Compound & Symmetry & Case & measured & Method & Remark & Result \\
\hline
(1 1 0) hafnium titanate surface & I41md & 4.7-Å-thick slab & HfTiO4 (orthorhombic, Pbcn): optical gap = 3.42 eV (film, annealed, indirect allowed transition, XPS Hf:Ti 0.38:0.62, optical absorption) & HSEsol & - & computed energy gap 5.49 eV \\
Sb4S3Se3 & Pm & sheet, 2 layers & - & DFT (LDA) & - & cleavage energy E_cl 0.34 J/m2 \\
LaO8P2Y & I-4m2 & - & - & DFT-r2SCAN & - & a-axis lattice constant 7.067 Å; cell length c 6.173 Å \\
TlSe-type TlInTe2 & I4/mcm & (101) surface, 10.7 Å film & - & PET-OMat-S (machine-learned potential) & - & γ_surf 0.27 J/m2 \\
CGe2Si7 & P1 & aluminum on the germanium site (site 2 of 2), site fraction 1/8 & - & DFT-PBE & - & substitutional energy 0.74 eV \\
MgSnAs2 & R3m & (11-20) surface, 8.7 Å film & - & vdW-DF-cx & - & electron affinity 4.63 eV \\
BaSrTi2O6 & Pmm2 & - & - & DFT-PBEsol & - & a-axis lattice constant 3.923 Å; unit-cell parameter b 7.842 Å; cell length c 3.970 Å \\
MoSeTe3W & P3m1 & neutral tellurium monovacancy (site 2 of 3), 24-atom simulation cell, with respect to the elemental phases & - & PET-MAD-S 1.6 (machine-learned potential) & doubtful: it includes the strain energy of another functional's geometry & formation enthalpy 2.32 eV \\
NiPdSi2 & Pmm2 & - & - & DFT-PBEsol & - & density of electronic states g(E) within roughly 0.4 eV on either side of the Fermi level 0.292 states/eV per atom \\
tantalum(V) nitride & - & film, in (001) orientation,, roughly 10 Å in thickness, outermost Ta sites occupied by Sb & - & DFT-PBEsol & - & average distance from each atom to its closest neighbor 1.973 Å; out-of-plane distance between the outermost atoms 8.461 Å; first-neighbor distance from a substitutional site to the film's host atoms 1.908 Å \\
tin carbide & P63mc & boron on the carbon site (site 2 of 3), site fraction 1/24 & - & DFT-HSE06 & - & computed electronic gap between occupied and empty levels 0.000 eV \\
AlInP2 & P-4m2 & neutral phosphorus self-interstitial, 32-atom simulation cell, with respect to the elemental phases & - & DFT-PBE & - & formation enthalpy 3.23 eV \\
Co2Li4MnP4V & I-42m & - & - & DFT-PBE & - & net magnetic moment μ 0.18 Bohr magnetons per atom \\
(10-11) T2-Al2C2Mg surface & - & 5.2-Å-thick slab & - & HSE06@PBE & - & computed energy gap 2.01 eV \\
LiPt & - & film, in (11-20) orientation,, roughly 8 Å in thickness, outermost Li sites occupied by Au & - & DFT-HSE06 & - & work function Φ 5.24 eV \\
Cd2MgSeTe2 & P3m1 & - & - & GLLB-SC & - & hole eff. mass (directional harmonic avg.) 0.291 mₑ \\